formula & symmetry & case & functional & result \\
\hline
Li₂CoO₃ & C2/m, monoclinic & - & r²SCANh & largest atomic moment 0.85 μB; magnetisation 0.00 T; lead of parallel spins over the best other order -3 meV per magnetic atom \\
IrGe2 & Cmce & (111) surface & r2SCAN & work function 4.8 eV \\
Tb3IrTe2 & C2/m & - & r2SCAN & volume 28 Å³/atom \\
LaPtAu & Pmma & - & r2SCAN & formation energy -1.0 eV/atom \\
BaCuGa(110) surface & C2/m, monoclinic & - & r2SCAN & surface energy 0.5 J/m2 \\
KTl₂In₃Se₆ & C2/m, monoclinic & - & r²SCAN+rVV10 & bulk modulus 47 GPa \\
Zn5Ni24FeO30 & C2/m & - & r²SCAN+U & density 6.77 g/cm³; energy above competing phases 27 meV/atom \\
Ti₃Re₂AuHg & I4mm, tetragonal & - & r2SCAN & bulk modulus 179 GPa \\
Ba₅In₃HfNb₃O₁₈ & C2/m, monoclinic & - & r2SCAN & shear modulus 90 GPa; Young's modulus 227 GPa \\
SrIr₄Sn₆ & I4̄2m, tetragonal & - & r2SCAN & shear modulus 61 GPa; Young's modulus 157 GPa \\
AcRh & Pnma, orthorhombic & - & r2SCAN & formation energy -0.7 eV/atom \\
Ba₃ScRuAsO₄ & P4/nmm, tetragonal & - & r²SCAN+rVV10 & density 5.92 g/cm³; energy above competing phases 130 meV/atom; cohesive energy 5.75 eV/atom; states at Fermi level 0.18 per eV per atom \\
D03 Fe₃Co(331) surface & Fm3̄m, cubic & - & r2SCAN & surface energy 2.8 J/m2 \\
Cu₃GeNb₃O₁₁ & R3̄c, rhombohedral & - & r²SCAN+U & bulk modulus 210 GPa \\
Ga₂AlS₄ & R3̄m, rhombohedral & - & HSE06 & theoretical band gap 2.4 eV \\
Ca₁₅Rh(O₂)₁₆ & C2, monoclinic & - & r2SCAN & formation energy -2.0 eV/atom \\
ZnZr₂N₂Se₂ & R3m, rhombohedral & - & r2SCAN & formation energy -1.5 eV/atom \\
LiEr₃Ir₂ & P3̄m1, trigonal & - & r2SCAN & volume 20 Å³/atom \\
Ti₂Co₂SnSb & P4̄m2, tetragonal & - & r2SCAN & largest atomic moment 0.47 μB; magnetisation 0.00 T; size of the spin polarisation at Fermi level 0.00 %; lead of parallel spins over the best other order -4 meV per magnetic atom \\
Co₆Sn₂B & Fm3̄m, cubic & - & r2SCAN & elongation of the equilibrium shape 1; flatness of the equilibrium shape 1; mean surface energy of the equilibrium shape 1.45 J/m²; formation energy of a 5 nm particle 0.230 eV per atom; share of the equilibrium shape on {100} 23 % \\
Bi₇Cu₈Au(P₂Se₆)₈ & C2, monoclinic & - & HSE06+D3 & volume 23 Å³/atom \\
Ag₂₃RhSnSb₇O₃₂(110) surface & C2, monoclinic & - & r2SCAN & surface energy 0.6 J/m2 \\
ZrCoZn₂ & I4/mmm, tetragonal & - & r2SCAN & volume 15 Å³/atom \\
BaCa₇Mn₁₅BeP₁₆ & Cm, monoclinic & - & r2SCAN & bulk modulus 64 GPa \\
HfTi₂C₂Bi & P6₃/mmc, hexagonal & - & r2SCAN & density 9.54 g/cm³; energy above competing phases 31 meV/atom; cohesive energy 6.32 eV/atom; states at Fermi level 0.43 per eV per atom \\
Ir₃CuAl₄(211) surface & Im3̄m, cubic & - & r2SCAN & surface energy 1.8 J/m2 \\
IrTa7Nb7ReO40 & P1 & - & r²SCANh & theoretical least direct gap 2.19 eV; theoretical band gap with spin-orbit coupling 1.90 eV; energy above competing phases 67 meV/atom \\
Sc2HfTaOs4 & R-3m & (11-26) surface & r2SCAN & work function 3.5 eV \\
Ag₂TeCl₆ & R3̄, rhombohedral & - & r²SCAN+rVV10 & net magnetic moment 0.0 μB/atom \\
cubic pyrochlore Ca₂Os₂O₇ & - & - & r²SCAN+U & bulk modulus 176 GPa \\
ZrSn3O8 & Pmn21 & - & evGW0 from r²SCAN & least direct gap by evGW0 3.80 eV \\
MgCdS2 & P-4m2 & (112) surface & r2SCAN & ionization energy 6.5 eV \\